Computed values

We ran HSE06 on Sc3MnIn2 (#123) (remark: doubtful: the run may have ended in a false, metastable or unconverged electronic or spin state) and found that its near-EF spin polarization is -21.52 %.
We ran r2SCAN on Li2Ca2SbBi (P-6m2) and found that its mh* (harmonic average over directions) is 0.177 m₀.